Calculated properties

crystal  system  theory  remark  result
amorphous phase of InGaZnO$_{4}$ (3 K/ps quench)  In atom (neighbours O at 2.05, 2.09, 2.18, 2.21 and 2.30 Å; nearest metal In at 3.32 Å; 5.6 Å from the defect) at an O vacancy (charge +1; the missing O was bonded to 2 In and 1 Zn; nearest metals In at 2.0 Å, In at 2.1 Å, Zn at 2.1 Å, Ga at 2.9 Å and Zn at 3.4 Å)  r2SCAN  not checked against measurements; a learned potential made the glass; this method's Ga and In couplings were 30 to 70% too small in two measured radicals; the isotropic part lacks core polarization; this form is never the stable one in HSE06  ¹¹⁵In isotropic hyperfine coupling constant 142 MHz; smallest-magnitude principal value of the ¹¹⁵In hyperfine tensor 139 MHz; principal hyperfine parameter A$_{ii}$ of ¹¹⁵In (second largest in magnitude) 139 MHz; ¹¹⁵In HFCC (largest-magnitude principal component) 148 MHz
α-cristobalite SiO$_{2}$(101) terminated by 4.9 non-geminal single silanol groups per nm²  reaction O-H* + O-HfCl3* → (O)2HfCl2* + HCl (later ligand exchange; following O-H* + HfCl4 → O-HfCl3* + HCl; the grafted Hf is bonded to one O and one OH of the surface), cell cross-section 1.63 nm² parallel to the surface  RPBE//r2SCAN+rVV10  r2SCAN+rVV10 missed its lab check on barriers  activation energy E$_{a}$ 0.62 eV; E$_{a}$,rev (from adsorbed products) 0.27 eV; E$_{a}$,overall incl. desorption (largest energy increase from any state to a later one) 0.62 eV